DFT results

crystal & symmetry & case & functional & remark & CBM effective mass [m_0] \\
\hline
NaInPI & R3m & - & PBE & - & 0.37 \\
boron nitride & P6$_3$/mmc & +1% biaxial strain in the (0001) plane & GLLB-SC & - & 0.72 \\
Ti$_2$Si$_3$C$_5$ & P3m1 & at 2 GPa & r²SCAN & - & 0.69 \\
InScO3 & R32 & - & LDA & - & 0.36 \\
α-Ga$_4$GeO$_8$ & - & -1% biaxial strain in the (010) plane & PBEsol & - & 0.26 \\
ordered W$_{0.5}$Mo$_{0.5}$O$_2$ & Cm & at 4.5 GPa & LDA & doubtful & 0.61 \\
K2SeBr6 & Fm-3m & - & LDA & - & 0.26 \\
InGaPAs & Pmn2$_1$ & -2% biaxial strain in the (001) plane & PBE & - & 0.03 \\